DFT results

a-InGaZnO$_4$, O atom (bonded to 2 In and 1 Zn; 3.97 Å from the defect) at interstitial H (charge -1; as a hydroxyl; nearest metals Ga at 2.6 Å, Zn at 2.6 Å, Zn at 2.8 Å, In at 2.9 Å and In at 3.1 Å)
functional: DFT (r2SCAN)
remark: not checked against measurements; a learned potential made the glass; metals trap two of the electrons, and in HSE06 such forms are almost never as stable as charge +1; without the cell's charged background, about 0.2 eV higher per unit of positive charge; with the core hole its sign may differ
initial-state O 1s binding-energy shift (relative to its element's mean in the defect-free film): -1.05 eV
initial-state O 1s binding-energy shift (relative to the same atom without the defect): 0.01 eV

amorphous oxide with a metal composition of In:Ga:Zn = 5:1:3, O atom (bonded to 3 In and 1 Zn; 3.91 Å from the defect) at interstitial H (charge -1; as H on metal; nearest metals In at 1.8 Å, Ga at 2.0 Å, Ga at 2.6 Å, Zn at 2.8 Å and In at 3.4 Å)
functional: DFT (r2SCAN)
remark: not checked against measurements; a learned potential made the glass; usually not the lowest form at this charge; without the cell's charged background, about 0.2 eV higher per unit of positive charge; with the core hole its sign may differ
initial-state O 1s binding-energy shift (relative to its element's mean in the defect-free film): 0.02 eV
initial-state O 1s binding-energy shift (relative to the same atom without the defect): 0.18 eV

amorphous oxide with a metal composition of In:Ga:Zn = 1:3:2, O atom (bonded to 2 Ga and 1 Zn; 3.90 Å from the defect) at interstitial H (charge +1; as a hydroxyl; nearest metals Ga at 2.3 Å, Zn at 2.4 Å, Ga at 3.3 Å, Zn at 3.3 Å and Zn at 3.4 Å)
functional: DFT (r2SCAN)
remark: not checked against measurements; a learned potential made the glass; without the cell's charged background, about 0.2 eV higher per unit of positive charge; with the core hole its sign may differ
initial-state O 1s binding-energy shift (relative to its element's mean in the defect-free film): 0.19 eV
initial-state O 1s binding-energy shift (relative to the same atom without the defect): 0.29 eV

amorphous InZnO_x (In/Zn = 5/1), O atom (bonded to 3 In; 2.73 Å from the defect) at an O vacancy holding one H (charge +1; as H on metal; the missing O was bonded to 3 In; nearest metals In at 2.1 Å, In at 2.3 Å, In at 2.5 Å, In at 3.1 Å and In at 3.2 Å)
functional: DFT (r2SCAN)
remark: not checked against measurements; a learned potential made the glass; without the cell's charged background, about 0.2 eV higher per unit of positive charge; with the core hole its sign may differ
initial-state O 1s binding-energy shift (relative to its element's mean in the defect-free film): -0.14 eV
initial-state O 1s binding-energy shift (relative to the same atom without the defect): 0.21 eV

amorphous oxide with a metal composition of In:Ga:Zn = 3:1:1, O atom (bonded to 3 In and 1 Zn; 3.09 Å from the defect) at an O vacancy holding two H (charge +2; as one H on metal and a hydroxyl; the missing O was bonded to 2 In and 2 Zn; nearest metals In at 2.0 Å, Zn at 2.2 Å, In at 2.4 Å, Zn at 2.7 Å and Zn at 3.1 Å)
functional: DFT (r2SCAN)
remark: not checked against measurements; a learned potential made the glass; without the cell's charged background, about 0.2 eV higher per unit of positive charge; with the core hole its sign may differ
initial-state O 1s binding-energy shift (relative to its element's mean in the defect-free film): 0.01 eV
initial-state O 1s binding-energy shift (relative to the same atom without the defect): 0.26 eV

amorphous Ga2O3, O atom (bonded to 4 Ga; to 3 Ga without the defect; 2.63 Å from the defect) at an O vacancy holding one H (charge -1; as H on metal; the missing O was bonded to 3 Ga; nearest metals Ga at 1.6 Å, Ga at 1.6 Å, Ga at 2.1 Å, Ga at 3.3 Å and Ga at 3.4 Å)
functional: DFT (r2SCAN)
remark: not checked against measurements; a learned potential made the glass; metals trap two of the electrons, and in HSE06 such forms are almost never as stable as charge +1; without the cell's charged background, about 0.2 eV higher per unit of positive charge; with the core hole its sign may differ
initial-state O 1s binding-energy shift (relative to its element's mean in the defect-free film): -0.27 eV
initial-state O 1s binding-energy shift (relative to the same atom without the defect): -0.17 eV

amorphous InZnO_x (In/Zn = 1/3), O atom (neighbours Zn at 1.95 Å (which has 4 O), Zn at 2.00 Å (4 O), Zn at 2.02 Å (4 O), Zn at 2.12 Å (3 O); 3.7 Å from the defect) at an O vacancy (charge 0; the missing O was bonded to 2 In and 2 Zn; nearest metals In at 1.4 Å, Zn at 2.1 Å, In at 2.7 Å, Zn at 3.2 Å and Zn at 3.3 Å)
functional: DFT (r2SCAN)
remark: not checked against measurements; a learned potential made the glass; includes a lasting rearrangement of the glass; with the core hole its sign may differ
initial-state O 1s binding-energy shift (relative to its element's mean in the defect-free film): 0.23 eV
initial-state O 1s binding-energy shift (relative to the same atom without the defect): 0.49 eV